At the HSE06 level, HfTiSi2 (Amm2) shows a calculated band gap of 0.00 eV. According to HSEsol, Zn5Se4Te (I-4m2) (-1% biaxial strain in the (100) plane) has a calculated band gap of 2.01 eV. According to r2SCAN, LiGeP (R3m) has a formation energy per atom of -0.37 eV per atom. According to r2SCAN, Ti2PtRhCu2Al2 (P-4m2) has a phonon resistivity ρph perpendicular to c at T = 300 K of 68.70 μΩ cm, a ρph(300 K) along c of 69.09 μΩ cm, a λ of 0.556 and a conduction-electron mean free path at 300 K of 2.375 nm. At the HSE06 level, Ca2Ni3Au (R-3m) shows a calculated band gap of 0.00 eV. At the vdW-DF2 level, TiRhCuSn (F-43m) shows an average volume per atom of 17.0 Å³/atom. According to r2SCAN, InGaAl3Sb5 (R3m) has a formation energy per atom of -0.24 eV per atom. According to HSE06, anti-ThCr2Si2-type Gd2BiO2 (-0.5% uniaxial strain along [001]) has a density of states within about 0.2 eV of the Fermi energy of 0.107 states/eV per atom, a spin polarisation near the Fermi level of -1.62 %, a largest local magnetic moment (spin contribution) of 6.932 μ_B, an E_strain of 0.182 meV atom⁻¹ and a longitudinal stress in uniaxial tension (+) or compression (−) of -0.535 GPa.